Computed values

crystal & space group & theory & remark & result & lab value \\
\hline
ordered SrBr$_{1.6}$Cl$_{0.4}$ & P4/n, no. 85 & r²SCAN+rVV10 & - & upper limit of the phonon spectrum 215 cm⁻¹; mean phonon frequency 108 cm⁻¹; Θ$_D$ from the first moment of the phonon DOS 208 K; width of the largest phonon bandgap 0 cm⁻¹; zero-point energy (ZPE) 20.2 meV per atom; c$_V$(298 K) 0.317 J g⁻¹ K⁻¹ & - \\
Zn2SnSe4 & I-42m & r²SCAN+rVV10 & - & upper limit of the phonon spectrum 250 cm⁻¹; frequency of the uppermost LO branch as q → 0 250 cm⁻¹; mean phonon frequency 148 cm⁻¹; Θ$_D$ from the first moment of the phonon DOS 283 K; width of the largest phonon bandgap 7 cm⁻¹; zero-point energy (ZPE) 27.5 meV per atom & - \\
Cs2PdI2Br4 & I4/mmm & r²SCAN+rVV10 & - & upper limit of the phonon spectrum 259 cm⁻¹; frequency of the uppermost LO branch as q → 0 259 cm⁻¹; mean phonon frequency 90 cm⁻¹; Θ$_D$ from the first moment of the phonon DOS 173 K; width of the largest phonon bandgap 60 cm⁻¹; zero-point energy (ZPE) 16.8 meV per atom & - \\
CaFe2O4-type BaDy$_2$O$_4$ & - & r²SCAN & - & upper limit of the phonon spectrum 581 cm⁻¹; frequency of the uppermost LO branch as q → 0 581 cm⁻¹; mean phonon frequency 265 cm⁻¹; Θ$_D$ from the first moment of the phonon DOS 508 K; width of the largest phonon bandgap 19 cm⁻¹; zero-point energy (ZPE) 49.2 meV per atom & - \\
Zr$_5$CuSn$_3$ & P6$_3$/mcm, no. 193 & r²SCAN & - & upper limit of the phonon spectrum 248 cm⁻¹; mean phonon frequency 141 cm⁻¹; Θ$_D$ from the first moment of the phonon DOS 271 K; width of the largest phonon bandgap 0 cm⁻¹; zero-point energy (ZPE) 26.3 meV per atom; c$_V$(298 K) 0.246 J g⁻¹ K⁻¹ & - \\
InAsSe$_3$ & C2/m, no. 12 & r²SCAN+rVV10 & - & upper limit of the phonon spectrum 285 cm⁻¹; frequency of the uppermost LO branch as q → 0 285 cm⁻¹ & - \\
tetraarsenic triselenide & R$\bar{3}$m, no. 166 & r²SCAN+rVV10 & may be too low, without LO-TO splitting & upper limit of the phonon spectrum 285 cm⁻¹ & - \\
BaSr$_2$RhO$_5$ & Immm, no. 71 & r²SCAN & may be too low, without LO-TO splitting & upper limit of the phonon spectrum 771 cm⁻¹ & - \\
CuCrF$_6$ & R$\bar{3}$, no. 148 & r²SCAN+U & - & upper limit of the phonon spectrum 678 cm⁻¹; frequency of the uppermost LO branch as q → 0 678 cm⁻¹; mean phonon frequency 316 cm⁻¹; Θ$_D$ from the first moment of the phonon DOS 606 K; width of the largest phonon bandgap 0 cm⁻¹; zero-point energy (ZPE) 58.7 meV per atom & - \\
MnSn2O6 & P42/mnm & r²SCAN+U & - & upper limit of the phonon spectrum 771 cm⁻¹; mean phonon frequency 400 cm⁻¹; Θ$_D$ from the first moment of the phonon DOS 768 K; width of the largest phonon bandgap 70 cm⁻¹; zero-point energy (ZPE) 74.5 meV per atom; c$_V$(298 K) 0.419 J g⁻¹ K⁻¹ & - \\
SrAgF$_4$ & I4/mcm, no. 140 & r²SCAN & - & upper limit of the phonon spectrum 480 cm⁻¹; frequency of the uppermost LO branch as q → 0 471 cm⁻¹; mean phonon frequency 219 cm⁻¹; Θ$_D$ from the first moment of the phonon DOS 420 K; width of the largest phonon bandgap 17 cm⁻¹; zero-point energy (ZPE) 40.8 meV per atom & - \\
BiO(NO3) & Pcca & r²SCAN+rVV10 & - & upper limit of the phonon spectrum 1639 cm⁻¹; frequency of the uppermost LO branch as q → 0 1639 cm⁻¹; mean phonon frequency 463 cm⁻¹; Θ$_D$ from the first moment of the phonon DOS 888 K; width of the largest phonon bandgap 308 cm⁻¹; zero-point energy (ZPE) 86.1 meV per atom & - \\
Ag2MgSiTe4 & I-42m & r²SCAN+rVV10 & - & upper limit of the phonon spectrum 366 cm⁻¹; frequency of the uppermost LO branch as q → 0 366 cm⁻¹; mean phonon frequency 139 cm⁻¹; Θ$_D$ from the first moment of the phonon DOS 266 K; width of the largest phonon bandgap 84 cm⁻¹; zero-point energy (ZPE) 25.8 meV per atom & - \\
C40 niobium disilicide & P6$_2$22, no. 180 & r²SCAN & - & upper limit of the phonon spectrum 408 cm⁻¹; mean phonon frequency 272 cm⁻¹; Θ$_D$ from the first moment of the phonon DOS 522 K; width of the largest phonon bandgap 0 cm⁻¹; zero-point energy (ZPE) 50.6 meV per atom; c$_V$(298 K) 0.432 J g⁻¹ K⁻¹ & Debye temperature = 579 K (calorimetric, low-temperature specific heat) \\
lithium ditungstate & P$\bar{1}$, no. 2 & r²SCAN & - & upper limit of the phonon spectrum 999 cm⁻¹; frequency of the uppermost LO branch as q → 0 998 cm⁻¹; mean phonon frequency 406 cm⁻¹; Θ$_D$ from the first moment of the phonon DOS 780 K; width of the largest phonon bandgap 43 cm⁻¹; zero-point energy (ZPE) 75.6 meV per atom & - \\
Ba2Gd(CO3)2F3 & Pbcn & r²SCAN & - & upper limit of the phonon spectrum 1585 cm⁻¹; mean phonon frequency 436 cm⁻¹; Θ$_D$ from the first moment of the phonon DOS 836 K; width of the largest phonon bandgap 331 cm⁻¹; zero-point energy (ZPE) 81.0 meV per atom; c$_V$(298 K) 0.415 J g⁻¹ K⁻¹ & - \\
CoPtF$_6$ & P$\bar{3}$1c, no. 163 & r²SCAN+U & - & upper limit of the phonon spectrum 631 cm⁻¹; mean phonon frequency 305 cm⁻¹; Θ$_D$ from the first moment of the phonon DOS 586 K; width of the largest phonon bandgap 163 cm⁻¹; zero-point energy (ZPE) 56.8 meV per atom; c$_V$(298 K) 0.441 J g⁻¹ K⁻¹ & - \\
CuScS$_2$ & C2/m, no. 12 & r²SCAN & - & upper limit of the phonon spectrum 389 cm⁻¹; frequency of the uppermost LO branch as q → 0 376 cm⁻¹; mean phonon frequency 209 cm⁻¹; Θ$_D$ from the first moment of the phonon DOS 402 K; width of the largest phonon bandgap 0 cm⁻¹; zero-point energy (ZPE) 39.0 meV per atom & - \\
Zn$_3$B$_7$O$_{13}$F & R3c, no. 161 & r²SCAN & - & upper limit of the phonon spectrum 1432 cm⁻¹; frequency of the uppermost LO branch as q → 0 1432 cm⁻¹; mean phonon frequency 620 cm⁻¹; Θ$_D$ from the first moment of the phonon DOS 1189 K; width of the largest phonon bandgap 157 cm⁻¹; zero-point energy (ZPE) 115.2 meV per atom & - \\
RbGaH$_2$ & Pnma, no. 62 & r²SCAN & - & upper limit of the phonon spectrum 1599 cm⁻¹; frequency of the uppermost LO branch as q → 0 1599 cm⁻¹; mean phonon frequency 513 cm⁻¹; Θ$_D$ from the first moment of the phonon DOS 984 K; width of the largest phonon bandgap 632 cm⁻¹; zero-point energy (ZPE) 95.4 meV per atom & - \\
Cr$_2$TiS$_4$ & C2/m, no. 12 & r²SCAN & may be too low, without LO-TO splitting & upper limit of the phonon spectrum 361 cm⁻¹ & - \\
MgPdF6 & P-31c & r²SCAN & - & upper limit of the phonon spectrum 676 cm⁻¹; frequency of the uppermost LO branch as q → 0 676 cm⁻¹; mean phonon frequency 326 cm⁻¹; Θ$_D$ from the first moment of the phonon DOS 626 K; width of the largest phonon bandgap 126 cm⁻¹; zero-point energy (ZPE) 60.7 meV per atom & - \\
yttrium oxycarbonate & Cmcm, no. 63 & r²SCAN & - & upper limit of the phonon spectrum 1577 cm⁻¹; mean phonon frequency 473 cm⁻¹; Θ$_D$ from the first moment of the phonon DOS 907 K; width of the largest phonon bandgap 320 cm⁻¹; zero-point energy (ZPE) 87.9 meV per atom; c$_V$(298 K) 0.511 J g⁻¹ K⁻¹ & - \\
Sr3Cu2RuO9 & P-3m1 & r²SCAN & has imaginary modes; may be too low, without LO-TO splitting & upper limit of the phonon spectrum 721 cm⁻¹ & - \\
CuZnRhF$_6$ & P4$_2$nm, no. 102 & r²SCAN & - & upper limit of the phonon spectrum 531 cm⁻¹; mean phonon frequency 252 cm⁻¹; Θ$_D$ from the first moment of the phonon DOS 483 K; width of the largest phonon bandgap 19 cm⁻¹; zero-point energy (ZPE) 46.8 meV per atom; c$_V$(298 K) 0.563 J g⁻¹ K⁻¹ & - \\
Ba$_3$MgPt$_2$O$_9$ & P$\bar{3}$m1, no. 164 & r²SCAN & may be too low, without LO-TO splitting & upper limit of the phonon spectrum 712 cm⁻¹ & - \\
zinc oxide & P6$_3$mc, no. 186 & r²SCAN & - & upper limit of the phonon spectrum 563 cm⁻¹; mean phonon frequency 319 cm⁻¹; Θ$_D$ from the first moment of the phonon DOS 611 K; width of the largest phonon bandgap 121 cm⁻¹; zero-point energy (ZPE) 59.2 meV per atom; c$_V$(298 K) 0.489 J g⁻¹ K⁻¹ & ZnO (wurtzite, P63mc): Debye temperature = 416 K (extrapolated to 0 K) \\
Ca$_2$MnWN$_4$ & Pmn2$_1$, no. 31 & r²SCAN & - & upper limit of the phonon spectrum 891 cm⁻¹; frequency of the uppermost LO branch as q → 0 891 cm⁻¹; mean phonon frequency 354 cm⁻¹; Θ$_D$ from the first moment of the phonon DOS 679 K; width of the largest phonon bandgap 135 cm⁻¹; zero-point energy (ZPE) 65.9 meV per atom & - \\
potassium uranate & I4/mmm, no. 139 & r²SCAN & - & upper limit of the phonon spectrum 798 cm⁻¹; frequency of the uppermost LO branch as q → 0 782 cm⁻¹ & - \\
SrGaTeO$_5$ & C2/c, no. 15 & r²SCAN & has imaginary modes; may be too low, without LO-TO splitting & upper limit of the phonon spectrum 703 cm⁻¹ & - \\
boron monoselenide & R$\bar{3}$m, no. 166 & r²SCAN+rVV10 & - & upper limit of the phonon spectrum 1042 cm⁻¹; mean phonon frequency 409 cm⁻¹; Θ$_D$ from the first moment of the phonon DOS 784 K; width of the largest phonon bandgap 299 cm⁻¹; zero-point energy (ZPE) 76.0 meV per atom; c$_V$(298 K) 0.397 J g⁻¹ K⁻¹ & - \\
NiCu & P6$_3$/mmc, no. 194 & r²SCAN & - & upper limit of the phonon spectrum 290 cm⁻¹; mean phonon frequency 194 cm⁻¹; Θ$_D$ from the first moment of the phonon DOS 371 K; width of the largest phonon bandgap 0 cm⁻¹; zero-point energy (ZPE) 36.0 meV per atom; c$_V$(298 K) 0.378 J g⁻¹ K⁻¹ & - \\